Computed values

Calculations on monoclinic AgZn2O(BO3) [P21/c, no. 14] with r2SCAN yield an elastic shear modulus of 25 GPa and an elastic modulus (E) of 68 GPa.

Calculations on monoclinic MgMnGe2O6 [C2/c, no. 15] with r2SCAN+U yield an elastic shear modulus of 62 GPa and an elastic modulus (E) of 160 GPa.

With r2SCAN+rVV10, we obtain for triclinic Li5Ti8O16 [P1, no. 1] an elastic shear modulus of 102 GPa and an elastic modulus (E) of 254 GPa.

Calculations on monoclinic Mg3SeS2 [Cc, no. 9] with r2SCAN+rVV10 yield an elastic shear modulus of 19 GPa and an elastic modulus (E) of 52 GPa.

Measurements on Nb2SnC (P63/mmc) find a Young's modulus of 216 GPa (211 MAX phase). Calculations on niobium tin carbide MAX phase [P63/mmc, no. 194] with r2SCAN yield an elastic shear modulus of 84 GPa and an elastic modulus (E) of 215 GPa.

With r2SCAN, we obtain for Sc2Hf2N3 [C2/m] an elastic shear modulus of 131 GPa and an elastic modulus (E) of 320 GPa.

With r2SCAN, we obtain for MgTi3O [Cmcm] an elastic shear modulus of 64 GPa and an elastic modulus (E) of 162 GPa.

Calculations on monoclinic Ba4Nb25O40 [P2/m, no. 10] with PBEsol yield an elastic shear modulus of 90 GPa and an elastic modulus (E) of 232 GPa.

With r2SCAN, we obtain for monoclinic potassium thiotellurite [P21/c, no. 14] an elastic shear modulus of 8 GPa and an elastic modulus (E) of 19 GPa.

Calculations on AuCrS2 [R-3m] with r2SCAN yield an elastic shear modulus of 32 GPa and an elastic modulus (E) of 87 GPa.

Calculations on BiPtTe [Pmn21] with r2SCAN+rVV10 yield an elastic shear modulus of 30 GPa and an elastic modulus (E) of 81 GPa.

With r2SCAN, we obtain for tetragonal Ba4SnSb [I41/amd, no. 141] an elastic shear modulus of 11 GPa and an elastic modulus (E) of 28 GPa.

Calculations on triclinic iron pyroborate [P-1, no. 2] with r2SCAN+U yield an elastic shear modulus of 42 GPa and an elastic modulus (E) of 115 GPa.

With r2SCAN, we obtain for trigonal CdSb2O6 [P-31m, no. 162] an elastic shear modulus of 54 GPa and an elastic modulus (E) of 143 GPa.

With r2SCAN+rVV10, we obtain for monoclinic Ge3MoO6 [C2/c, no. 15] an elastic shear modulus of 15 GPa and an elastic modulus (E) of 39 GPa.

Calculations on orthorhombic rubidium tetracyanoplatinate [Imma, no. 74] with r2SCAN yield an elastic shear modulus of 6 GPa and an elastic modulus (E) of 16 GPa.